Simulation summary

Q: What does r²SCAN molecular dynamics give for the recoil ejection of Al from the surface of pristine amorphous Al₂O₃ surface (T = 0 K, cell area A = 1.11 nm², E_recoil = 19.55 eV, outward and ⊥ surface, Al bound to 4 substrate O atoms, height −1.23 Å relative to the topmost atom, single trajectory) (remark: a learned potential made the glass)?
A: The highest force resisting the escape of Al from the surface is 6.91 eV/Å, the vertical rise Δz of Al at maximum force is 1.25 Å, the emission angle with respect to the normal at the moment the aluminum escapes the surface is 6 °, the lateral kinetic energy of the Al atom as it clears the surface is 0.03 eV, the total kinetic energy of the slab atoms at the moment the Al comes clear is 1.34 eV and the largest slab-atom displacement at the moment the ejected Al comes clear is 1.17 Å.